Q: What does DFT-r2SCAN give for TaNiRh$_2$ [P4/mmm, No. 123]?
A: The G-modulus is 137 GPa, the tensile modulus is 351 GPa, the Poisson's ratio is 0.28, the density is 13.5 g/cm^3, the inverse volume compressibility is 266 GPa and the universal anisotropy factor A$_U$ is 0.38.

Task: estimate the r²SCAN+U result for Rb$_2$PuBr$_2$Cl$_4$ [C2/m, No. 12].
Answer: barycentre of the filled part of the Br 4p band referenced to the valence band edge E$_v$ -1.01 eV, occupation n_3p per Cl atom 5.4 and barycentre of the filled part of the Cl 3p band referenced to the valence band edge E$_v$ -1.63 eV

Q: What does DFT-r2SCAN give for LaMg9Al2 [I41/amd]?
A: The magnitude of e²qQ/h at the Al site is 3.99 MHz and the highest NQR transition frequency for Al is 1.08 MHz.

Q: What does DFT-r2SCAN give for NdRuSi [P4/nmm, No. 129]?
A: The CIELAB lightness L* is 74, the CIELAB a* is -5, the yellowness (b*) is 0.00 and the C* (CIELAB color) is 5.

Task: estimate the DFT-HSE06 result for EuZnGe [P6$_3$/mmc, No. 194].
Answer: calculated E$_g$ 0.00 eV

Task: estimate the DFT-r2SCAN result for TiRuPtGa [I$\bar{4}$m2, No. 119].
Answer: resistivity × MFP, worst axis 99.6 ×10⁻¹⁶ Ω m²

Q: What does DFT-r2SCAN give for La$_3$Rh$_4$P$_4$ [Immm, No. 71]?
A: The CIELAB lightness L* is 73, the CIELAB a* is 3, the yellowness (b*) is 1 and the C* (CIELAB color) is 3.

Q: What does r²SCAN+rVV10 give for Fr$_2$VS$_2$ [Ibam, No. 72]?
A: The main component V$_{zz}$ of the EFG tensor at S is 0.34 ×10²¹ V/m², the S quadrupolar asymmetry parameter η$_Q$ is 0.57, the magnitude of e²qQ/h at the S site is 0.576 MHz and the highest NQR transition frequency for S is 0.303 MHz.